We ran HSE06 ΔSCF on r²SCAN+rVV10 geometries on a B atom (bonded to 3 Cl, and to O of the surface) of intact adsorbed BCl3 on AlN(10-10), with one OH on each top Al and one H on each top N (coverage 1.08 per nm²) (remark: its lab check passed, but had no case like this; the surface is metastable, as it has a lower form; a bond of the surface opens) and found that its core-level B 1s binding energy (from the vacuum level of the adsorbate-free surface, calibrated to one measured line) is 196.97 eV.

When a B atom (bonded to 4 H and B; 2.5 Å above the adsorbate-free surface's top heavy atom) of intact adsorbed B2H6 on fluorine-terminated m-HfO$_{2}$(001) with a bridging F density of 7.6 nm⁻² (adsorbed at a surface density of 0.95 × 10¹⁴ per cm²) is calculated with PBEsol ΔSCF on r²SCAN+rVV10 geometries (remark: its lab check passed, but had no case like this; one of several forms of this termination; the surface is metastable, as it has a lower form; at best metastable, as a reacted form is lower), the core-level B 1s binding energy (from the vacuum level of the adsorbate-free surface, calibrated to one measured line) is 196.19 eV.

We ran r²SCAN ΔSCF on r²SCAN+rVV10 geometries on a B atom (bonded to 3 O of the surface) of the adsorbed product of the step O-H* + (O)2BCl* → (O)3B* + HCl (earlier: BCl3 binds at O-H and loses Cl as HCl, then the grafted group loses Cl as HCl to another O-H) on hydroxylated alpha-phase Al$_{2}$O$_{3}$ (0001) with 15.3 × 10¹⁴ bridging OH groups per cm² (adsorbed at a surface density of 0.73 × 10¹⁴ per cm²) (remark: its lab check passed, but had no case like this; the product may have lower forms) and found that its core-level B 1s binding energy (from the vacuum level of the adsorbate-free surface, calibrated to one measured line) is 196.24 eV.